Computed values

Compound & Case & Method & Remark & Result \\
\hline
gas-phase ion-pair process e⁻ + TaF(OH) → TaF⁺ + OH⁻ + e⁻ & - & PBE0-D3(BJ)//ωB97X-D3(BJ) & not checked against measurements; a ground state's spin is unsure & thermochemical onset at 0 K 11.47 eV \\
O_i in a-In-Zn-O (In:Zn = 1:3) & at a site where it rests at charge 0 as a peroxide ion, with O bonded to Zn at 2.00 Å, Zn at 2.08 Å, Zn at 2.22 Å, and O bonded to Zn at 2.04 Å, In at 2.13 Å, Zn at 2.13 Å & r2SCAN meta-GGA & a learned potential made the glass; not checked against measurements, and a related check on crystals missed; the RPA puts such levels lower in energy; one site in one model & transition level (0/2-) below E$_{c}$ 0.46 eV \\
SiI$_{2}$(ads) → SiI(ads) + I(ads) on Ni-terminated δ-Ni$_{2}$Si(100) (axes b < a < c) & - & harmonic transition-state theory on RPBE//rev-vdW-DF2 & the saddle has no imaginary mode on a rigid slab & log10 γ at 300 °C, γ = reaction probability per gas-surface collision 0.0 \\
an adlayer of CHC on N/Ti-terminated TiN(100) & 1.07 nm² cell & rev-vdW-DF2 & not checked against measurements; the surface itself rearranges & average formation energy per adsorbate at a coverage of 5.6 nm⁻², relative to gas-phase CH$_{4}$ and H$_{2}$ 4.23 eV; average formation energy per adsorbate at a coverage of 7.5 nm⁻², relative to gas-phase CH$_{4}$ and H$_{2}$ 4.32 eV; average formation energy per adsorbate at a coverage of 9.3 nm⁻², relative to gas-phase CH$_{4}$ and H$_{2}$ 4.45 eV \\